Calculated properties

the reaction NiCp(NO)* → Ni(Cp)* + NO* on Ni/Si-terminated NiSi(111) precovered with 2.6 H per nm² (1.16 nm² cell) was studied in harmonic transition-state theory on optB88-vdW//rev-vdW-DF2 (remark: the same calculation in rev-vdW-DF2 missed its lab check on clean surfaces' barriers; the layer rearranges into a higher form than its reference, and a lower one may exist; may be too fast, as any rise to the separated fragments isn't counted), where its log10 of the forward rate constant in s⁻¹ (200 °C) equals 10.6, its log10 of the forward rate constant in s⁻¹ (300 °C) equals 11.0, its log10 of the forward rate constant in s⁻¹ (400 °C) equals 11.3 and its log10 of the reaction probability per collision from the gas (300 °C, if the layer doesn't block it) equals 0.0.
Within harmonic transition-state theory on RPBE//rev-vdW-DF2, the H-elimination step cyclo[CH(CH<sub>2</sub>CH<sub>3</sub>)CH<sub>2</sub>CH<sub>2</sub>CH<sub>2</sub>CH<sub>2</sub>]* → cyclo[C(CH<sub>2</sub>CH<sub>3</sub>)CH<sub>2</sub>CH<sub>2</sub>CH<sub>2</sub>CH<sub>2</sub>]* + H* on a CoSi<sub>2</sub>(110) slab with Co/Si termination (remark: the reactant is unbound in this method, so this means little) is found to have a log10 of the forward rate constant in s⁻¹ (200 °C) of -1.8, a log10 of the forward rate constant in s⁻¹ (300 °C) of 0.7 and a log10 of the forward rate constant in s⁻¹ (400 °C) of 2.5.
the reaction CH2CHCC* → CHCHCC* + H* on Si/Ti-terminated Ti5Si3(0001) was studied in harmonic transition-state theory on rev-vdW-DF2 (remark: this method missed its lab check on barriers; the program warned about an electronic state), where its log10 of the forward rate constant in s⁻¹ (200 °C) equals 2.9, its log10 of the forward rate constant in s⁻¹ (300 °C) equals 4.6, its log10 of the forward rate constant in s⁻¹ (400 °C) equals 5.9 and its log10 of the backward rate constant in s⁻¹ (300 °C, per site at unit coverages) equals -2.6.
Within harmonic transition-state theory on r²SCAN+rVV10//rev-vdW-DF2, the decomposition of surface-bound BHCl<sub>2</sub> to surface-bound BCl<sub>2</sub> and hydrogen adatom on Rh(100) (remark: the same calculation in rev-vdW-DF2 missed its lab check on barriers; the saddle is mainly another motion than the bond's breaking; further bonds break past the saddle) is found to have a log10 of the forward rate constant in s⁻¹ (200 °C) of 12.7, a log10 of the forward rate constant in s⁻¹ (300 °C) of 12.7, a log10 of the forward rate constant in s⁻¹ (400 °C) of 12.7, a log10 of the backward rate constant in s⁻¹ (300 °C, per site at unit coverages) of 9.5 and a log10 of the reaction probability per collision from the gas (300 °C) of 0.0.
N(CH<sub>3</sub>)<sub>2</sub> elimination from Mo((CH<sub>3</sub>)<sub>3</sub>CN)2(N(CH<sub>3</sub>)<sub>2</sub>)2* to Mo((CH<sub>3</sub>)<sub>3</sub>CN)2(N(CH<sub>3</sub>)<sub>2</sub>)* + N(CH<sub>3</sub>)<sub>2</sub>* on Mo(110) with a CO precoverage of 4.6 per nm² (supercell area of 1.75 nm²) was studied in harmonic transition-state theory on rev-vdW-DF2 (remark: this method missed its lab check on clean surfaces' barriers; may be too fast, as any rise to the separated fragments isn't counted), where its log10 of the forward rate constant in s⁻¹ (200 °C) equals 5.8, its log10 of the forward rate constant in s⁻¹ (300 °C) equals 7.1 and its log10 of the forward rate constant in s⁻¹ (400 °C) equals 8.0.
Within harmonic transition-state theory on RPBE//rev-vdW-DF2, the reaction Ta(HN(CH3)2)(N(CH3)2)4(NH)* → Ta(N(CH3)2)4(NH)* + HN(CH3)2* on N-terminated ε-TaN(10-11) is found to have a log10 of the forward rate constant in s⁻¹ (200 °C) of 13.0, a log10 of the forward rate constant in s⁻¹ (300 °C) of 13.1, a log10 of the forward rate constant in s⁻¹ (400 °C) of 13.1 and a log10 of the backward rate constant in s⁻¹ (300 °C, per site at unit coverages) of -13.9.
Within harmonic transition-state theory on RPBE//rev-vdW-DF2, the reaction Ni(tmeda)Cl2* + O* → Ni(CH3N(CH3)CH2CHN(CH3)CH3)Cl2* + OH* on Ni(111) (tmeda: tetramethylethylenediamine) (remark: the barrier may be far too high, as the path may not begin at the reactant's lowest pose; only an estimate, as no saddle converged) is found to have a log10 of the forward rate constant in s⁻¹ (200 °C, per site at unit coverages) of -11.2, a log10 of the forward rate constant in s⁻¹ (300 °C, per site at unit coverages) of -7.0, a log10 of the forward rate constant in s⁻¹ (400 °C, per site at unit coverages) of -4.1 and a log10 of the backward rate constant in s⁻¹ (300 °C, per site at unit coverages) of -5.5.
Within harmonic transition-state theory on optB88-vdW//rev-vdW-DF2, the CCCH<sub>2</sub>CH<sub>2</sub>CHO* + O* → CCCH<sub>2</sub>CH<sub>2</sub>CO* + OH* step on the (100) surface of Ir (remark: the same calculation in rev-vdW-DF2 missed its lab check on barriers) is found to have a log10 of the forward rate constant in s⁻¹ (200 °C, per site at unit coverages) of 8.6, a log10 of the forward rate constant in s⁻¹ (300 °C, per site at unit coverages) of 9.4, a log10 of the forward rate constant in s⁻¹ (400 °C, per site at unit coverages) of 9.9 and a log10 of the backward rate constant in s⁻¹ (300 °C, per site at unit coverages) of 3.0.
Within harmonic transition-state theory on rev-vdW-DF2, the surface reaction SiH<sub>3</sub>N(CH<sub>3</sub>)<sub>2</sub>* → SiH<sub>2</sub>N(CH<sub>3</sub>)<sub>2</sub>* + H* over CoSi(100) (Co/Si termination) at an acac coverage of 2.6 per nm² (1.56 nm² cell, acac: acetylacetonate) (remark: this method missed its lab check on clean surfaces' barriers; it may split as it lands; may be too fast, as any rise to the separated fragments isn't counted) is found to have a log10 of the forward rate constant in s⁻¹ (200 °C) of 8.3, a log10 of the forward rate constant in s⁻¹ (300 °C) of 8.5 and a log10 of the forward rate constant in s⁻¹ (400 °C) of 8.7.
HCOOH* → COOH* + H* on Ru(10-15) with 1.2 2,4-dimethylpentadienyl ligands per nm² preadsorbed (1.69 nm² cell, dmpd: 2,4-dimethylpentadienyl) was studied in harmonic transition-state theory on r²SCAN+rVV10//rev-vdW-DF2 (remark: the same calculation in rev-vdW-DF2 missed its lab check on clean surfaces' barriers), where its log10 of the forward rate constant in s⁻¹ (200 °C) equals 9.5, its log10 of the forward rate constant in s⁻¹ (300 °C) equals 10.2, its log10 of the forward rate constant in s⁻¹ (400 °C) equals 10.7 and its log10 of the backward rate constant in s⁻¹ (300 °C, per site at unit coverages) equals 3.2.
the reaction RuCp2* → Ru(Cp)* + (Cp)* on Al-terminated RuAl(100) precovered with 16.1 H per nm² (supercell area of 1.61 nm²) was studied in harmonic transition-state theory on optB88-vdW//rev-vdW-DF2 (remark: the same calculation in rev-vdW-DF2 missed its lab check on clean surfaces' barriers; the saddle is mainly another motion than the bond's breaking; may be too fast, as any rise to the separated fragments isn't counted), where its log10 of the forward rate constant in s⁻¹ (200 °C) equals -0.6, its log10 of the forward rate constant in s⁻¹ (300 °C) equals 1.6 and its log10 of the forward rate constant in s⁻¹ (400 °C) equals 3.2.
Within harmonic transition-state theory on optB88-vdW//rev-vdW-DF2, SiH<sub>3</sub>SiH<sub>2</sub>* → SiH<sub>3</sub>* + SiH<sub>2</sub>* on Si-terminated Mo<sub>3</sub>Si(110) with 14.8 preadsorbed Si atoms/nm² (supercell area of 1.35 nm²) (remark: the same calculation in rev-vdW-DF2 missed its lab check on clean surfaces' barriers; the layer has a lower arrangement that the search missed) is found to have a log10 of the forward rate constant in s⁻¹ (200 °C) of 0.7, a log10 of the forward rate constant in s⁻¹ (300 °C) of 2.7 and a log10 of the forward rate constant in s⁻¹ (400 °C) of 4.1.